Computed values

Within r2SCAN meta-GGA, the hafnium nitride Hf2N (P-3m1, trigonal) is found to have a density of states within about 0.2 eV of the Fermi energy of 0.671 states/eV per atom and an avg. Fermi velocity vF of 3.483 10⁵ m/s.
A sheet of InSbSeTe2 (R-3m) (1 layer) was studied in r2SCAN+rVV10 (remark: doubtful), where its CBM depth below vacuum equals 4.87 eV.